Within r2SCAN, tetragonal CV4 (I4_1/amd) is found to have a mean interband ε″ (800–2500 nm) of 46.